Computed values

HSE06 predicts that a Sr dopant on a Hf site adjacent to a Zr dopant on a Hf site in baddeleyite-type hafnium oxide (charge -1, spin 1/2, about C1 symmetry, nucleus: Hf with 7 O at 2.02 to 2.42 Å, 2.03 Å from the atom with the most spin) has a N↑ − N↓ in the atom's Voronoi cell of -0.016 electrons, an atomic s spin population ρs (PAW sphere) of -0.001 electrons, a site-projected net spin of p character (PAW sphere) of -0.001 electrons and a d-orbital spin population in the atom's PAW sphere of -0.015 electrons.